First-principles data

With PBEsol on HSE06 geometries, we obtain for a pair made of the Cr interstitial and a substitutional C atom in elemental silicon (charge 0, spin 2, about Cs symmetry, nucleus: Si with 1 C at 1.94 Å, 3 Si at 2.33 to 2.48 Å and 1 Cr at 2.56 Å, 2.56 Å from the atom with the most spin, mean of 2 alike) (remark: the isotropic part lacks core polarization) a ²⁹Si isotropic hyperfine coupling constant of 3.56 MHz and an anisotropic ²⁹Si hyperfine constant b (A∥ = a + 2b) of -0.81 MHz.